Compound  Symmetry  Case  Theory  Density of states within about 0.4 eV of the Fermi level [states/eV per atom]  Spin polarisation near the Fermi level [%]  Net spin moment of the cell [μB]  Largest spin moment on one atom [μB]
ZnAgCr4Se8  I-4m2  bismuth incorporated on the selenium sublattice (next to 1 Ag and 3 Cr), 1 out of 16  r2SCAN meta-GGA  0.247  35.92  24.22  3.114